Simulation summary

BaRhP (space group P213) | r²SCAN | density of states at the Fermi energy: 0.27 per eV per atom
YSc5Ga3 (space group P63/mcm) | r²SCAN | density of states at the Fermi energy: 0.85 per eV per atom
Ni2FeS4 (space group Fd-3m) | r²SCAN | density of states at the Fermi energy: 0.45 per eV per atom
AgV2S4 (space group C2/m) | r²SCAN | density of states at the Fermi energy: 0.37 per eV per atom